Calculated properties

Q: What does r2SCAN+rVV10 give for NbCu$_{2}$CoAl$_{2}$ [Pmma] (in the NbRu$_{2}$CoAl$_{2}$ lattice)?
A: The net magnetic moment μ is 0.11 μB/atom.

Task: estimate the MACE-MPA-0 (machine-learned potential) result for Ca$_{3}$LuNP$_{2}$ [Immm].
Answer: Voigt–Reuss–Hill shear modulus 45.51 GPa, E$_{Hill}$ 110.5 GPa, isotropic Poisson ratio (VRH) 0.214, polycrystalline longitudinal sound velocity 5.563 km/s, polycrystalline shear wave velocity 3.356 km/s and θ$_{D}$ from elastic constants 395.5 K

Task: estimate the LDA result for La$_{6}$GePb$_{2}$ [Amm2] (remark: doubtful: it includes the strain energy of another functional's geometry).
Answer: formation energy per atom -0.56 eV atom⁻¹

Task: estimate the HSE06 result for TlInS [C2/m].
Answer: density of states N(E) averaged over approximately E$_{F}$ ± 0.2 eV 0.087 states/eV per atom